Simulation summary

1. Al(NEt2)3 adsorbed on α-cristobalite SiO2(101) with 4.9 single silanols per nm², coverage 0.61 per nm², reacted: AlC12H31N3 (with H from the surface, on O): rev-vdW-DF2//r2SCAN+rVV10 (remark: the same calculation in r2SCAN+rVV10 missed its lab check; counts from the monomer, though the vapour can be largely dimers; other products may be lower) adsorption energy with surface reaction, referenced to the gas-phase molecule (exothermic negative) -3.02 eV
2. BF3 adsorbed on CH3-terminated Si(111), with one CH3 on each top Si atom, coverage 0.87 per nm², reacted: split into BCH3F2 (with CH3 from the surface, unbound) and F (on Si), 1 B-F bond opened: rev-vdW-DF2//r2SCAN+rVV10 (remark: not checked against measurements; other products may be lower) adsorption energy with surface reaction, referenced to the gas-phase molecule (exothermic negative) -0.38 eV